Computed values

WMo3S4Se4 (Pm), (001) plane strained biaxially by -3% | PBE+D3(BJ) | cell length a: 5.391 Å | lattice parameter b: 3.116 Å | c-axis lattice parameter: 12.65 Å | density: 7.156 g cm⁻³ | mean nearest-neighbour distance: 2.424 Å | shortest Se–neighbor distance in the first coordination shell: 2.506 Å
Mo2SSe3 (P3m1) | rev-vdW-DF2 | cell length a: 3.268 Å | c-axis lattice parameter: 12.85 Å | density: 6.443 g cm⁻³ | mean nearest-neighbour distance: 2.498 Å | shortest Mo–neighbor distance in the first coordination shell: 2.424 Å | longest Mo–X distance (X = first-shell neighbor): 2.541 Å
Ga4PAs2Sb (Amm2), -2% uniaxial deformation along [010] | GGA-PBE | cell length a: 4.110 Å | lattice parameter b: 8.064 Å | c-axis lattice parameter: 11.71 Å | density: 4.974 g cm⁻³ | mean nearest-neighbour distance: 2.452 Å | shortest Sb–neighbor distance in the first coordination shell: 2.588 Å
MnNi2Ge2 (Cmcm) | LDA (remark: doubtful) | cell length a: 3.960 Å | lattice parameter b: 6.671 Å | c-axis lattice parameter: 9.616 Å | density: 8.304 g cm⁻³ | mean nearest-neighbour distance: 2.309 Å | shortest Mn–neighbor distance in the first coordination shell: 2.545 Å
Ti2InN (P6_3/mmc), at a pressure of 12 GPa | GGA-PBEsol | cell length a: 2.981 Å | c-axis lattice parameter: 13.63 Å | density: 7.112 g cm⁻³ | mean nearest-neighbour distance: 2.253 Å | shortest N–neighbor distance in the first coordination shell: 2.047 Å | longest N–X distance (X = first-shell neighbor): 2.047 Å [lab value: Ti2InN (hexagonal, P63/mmc) at ambient pressure: a = 3.07, c = 13.97 Å, density = 6.54 g/cm³ (X-ray density)]
α-germanium nitride | r²SCAN | cell length a: 8.223 Å | c-axis lattice parameter: 5.946 Å | density: 5.225 g cm⁻³ | mean nearest-neighbour distance: 1.834 Å | shortest interatomic distance involving Ge: 1.826 Å [lab value: a = 8.202, c = 5.941 Å (α), density = 5.25 g/cm³ (α)]
AlHfGeN (P-6m2), at a pressure of 1.5 GPa | rev-vdW-DF2 | cell length a: 3.265 Å | c-axis lattice parameter: 15.64 Å | density: 6.720 g cm⁻³ | mean nearest-neighbour distance: 2.424 Å | ⟨d_NN⟩ (Hf site, 3-fold coordination): 2.034 Å
WTi3C4 (R-3m) | GGA-PBEsol | cell length a: 3.040 Å | c-axis lattice parameter: 29.93 Å | density: 7.812 g cm⁻³ | mean nearest-neighbour distance: 2.148 Å | shortest C–neighbor distance in the first coordination shell: 2.140 Å | longest C–X distance (X = first-shell neighbor): 2.163 Å
ScGaO3 (C2/m), (010) plane strained biaxially by +2.4% | GGA-PBE | cell length a: 13.29 Å | lattice parameter b: 3.157 Å | c-axis lattice parameter: 6.157 Å | density: 4.283 g cm⁻³ | mean nearest-neighbour distance: 1.928 Å | shortest Ga–neighbor distance in the first coordination shell: 1.884 Å
Zn2InAl3O8 (Cm), (010) plane strained biaxially by -3% | GGA-PBE | cell length a: 16.73 Å | lattice parameter b: 3.281 Å | c-axis lattice parameter: 5.377 Å | density: 5.148 g cm⁻³ | mean nearest-neighbour distance: 1.898 Å | shortest Al–neighbor distance in the first coordination shell: 1.819 Å
InAlO3 (Cm) | r²SCAN | cell length a: 12.07 Å | lattice parameter b: 3.135 Å | c-axis lattice parameter: 5.908 Å | density: 5.671 g cm⁻³ | mean nearest-neighbour distance: 1.892 Å | conventional unit cell angle β: 95.98 °
BaSrHf2O6 (P4/mmm), +1% uniaxial deformation along [010] | GGA-PBE | cell length a: 4.183 Å | c-axis lattice parameter: 8.326 Å | density: 7.726 g cm⁻³ | mean nearest-neighbour distance: 2.248 Å | shortest Hf–neighbor distance in the first coordination shell: 2.052 Å | longest Hf–X distance (X = first-shell neighbor): 2.111 Å